Calculations on CInV2 in P63/mmc with r²SCAN yield a D(E) averaged from about 0.2 eV below to about 0.2 eV above EF of 0.629 states/eV per atom. Calculations on Ti2PtLiIn2 in P-6m2 with r²SCAN yield a D(E) averaged from about 0.2 eV below to about 0.2 eV above EF of 0.803 states/eV per atom, an orientationally averaged unscreened plasma frequency of 3.417 eV, a free-carrier plasma energy in the ab plane of 2.063 eV, a c-axis Drude plasma frequency of 5.150 eV, an orientation-averaged ρλ product of 13.50 10⁻¹⁶ Ω m² and an in-plane ρλ product of 33.14 10⁻¹⁶ Ω m². With AM05, we obtain for Ag3AuTi2 in P4mm (on the lattice of Sc2AuAg3) a D(E) averaged from about 0.2 eV below to about 0.2 eV above EF of 0.741 states/eV per atom, a spin polarisation near the Fermi level of 29.05 % and a maximum spin magnetic moment on a single atom of 0.428 μB. With HSE12s, we obtain for Ge2LaNiRu in I-4m2 a D(E) averaged from about 0.2 eV below to about 0.2 eV above EF of 0.294 states/eV per atom, a G_VRH of 79.07 GPa, an E_Hill of 195.6 GPa, an elastic stiffness c11 of 236.1 GPa, an elastic stiffness c12 of 84.18 GPa and an elastic stiffness c13 of 83.96 GPa.